{"formula": "LiFeGeO4", "sg": "Pc", "xc": "r²SCAN+U", "density [g/cm³]": 3.65, "energy above competing phases [meV/atom]": 60}
{"formula": "Ca1 Si1 Sr1", "sg": "P-62m, hexagonal", "xc": "LAK", "density [g/cm³]": 2.84, "energy above competing phases [meV/atom]": 44}
{"formula": "Pd1 Sc1 Te3", "sg": "Cm, monoclinic", "xc": "r²SCAN+rVV10", "density [g/cm³]": 6.70, "energy above competing phases [meV/atom]": 22, "cohesive energy [eV/atom]": 4.11, "states at Fermi level [per eV per atom]": 0.32}
{"formula": "Ni3GaAs3", "sg": "Cm", "xc": "r²SCAN+rVV10", "density [g/cm³]": 7.81, "energy above competing phases [meV/atom]": 101, "cohesive energy [eV/atom]": 4.10, "states at Fermi level [per eV per atom]": 0.40}